Simulation summary

TcAgF6 (R-3) by PBEsol => elastic stiffness coefficient c33 27.30 GPa, elastic stiffness coefficient c44 11.92 GPa, Poisson's ratio (Voigt–Reuss–Hill average) 0.275, longitudinal sound velocity vl (polycrystalline) 2.250 km/s, vt (polycrystal) 1.253 km/s, Debye characteristic temperature from elastic data 168.6 K
Ir7Rh2 (P-31m) by HSE06 => elastic stiffness coefficient c33 746.6 GPa, elastic stiffness coefficient c44 217.3 GPa, Poisson's ratio (Voigt–Reuss–Hill average) 0.237, longitudinal sound velocity vl (polycrystalline) 5.804 km/s, vt (polycrystal) 3.409 km/s, Debye characteristic temperature from elastic data 468.3 K
Ti3Zn (P6_3/mmc) by PBEsol => elastic stiffness coefficient c33 210.4 GPa, elastic stiffness coefficient c44 53.23 GPa, Poisson's ratio (Voigt–Reuss–Hill average) 0.317, longitudinal sound velocity vl (polycrystalline) 5.803 km/s, vt (polycrystal) 3.005 km/s, Debye characteristic temperature from elastic data 400.4 K
SrGa5 (P6/mmm) by PBEsol => elastic stiffness coefficient c33 79.30 GPa, elastic stiffness coefficient c44 27.80 GPa, directionally averaged bare plasma frequency 6.842 eV, bare in-plane plasma frequency ωp,ab 7.791 eV, ωp ∥ c 4.366 eV, ρ0λ averaged over transport directions 10.26 10⁻¹⁶ Ω m²
KInS2 (R3m) by PBEsol => elastic stiffness coefficient c33 90.30 GPa, elastic stiffness coefficient c44 22.38 GPa, Poisson's ratio (Voigt–Reuss–Hill average) 0.276, longitudinal sound velocity vl (polycrystalline) 4.612 km/s, vt (polycrystal) 2.565 km/s, Debye characteristic temperature from elastic data 296.7 K
Hf3IrAl3Si2 (P-62m) by PBEsol => elastic stiffness coefficient c33 255.0 GPa, elastic stiffness coefficient c44 97.54 GPa, Poisson's ratio (Voigt–Reuss–Hill average) 0.311, longitudinal sound velocity vl (polycrystalline) 4.988 km/s, vt (polycrystal) 2.614 km/s, Debye characteristic temperature from elastic data 343.5 K
Ti8Si5C (I-4) by PBEsol => elastic stiffness coefficient c33 262.9 GPa, elastic stiffness coefficient c44 52.14 GPa, Poisson's ratio (Voigt–Reuss–Hill average) 0.275, longitudinal sound velocity vl (polycrystalline) 7.528 km/s, vt (polycrystal) 4.197 km/s, Debye characteristic temperature from elastic data 572.1 K
CsLiZnF6 (P312) by PBEsol => elastic stiffness coefficient c33 29.87 GPa, elastic stiffness coefficient c44 9.38 GPa, Poisson's ratio (Voigt–Reuss–Hill average) 0.343, longitudinal sound velocity vl (polycrystalline) 3.072 km/s, vt (polycrystal) 1.504 km/s, Debye characteristic temperature from elastic data 198.6 K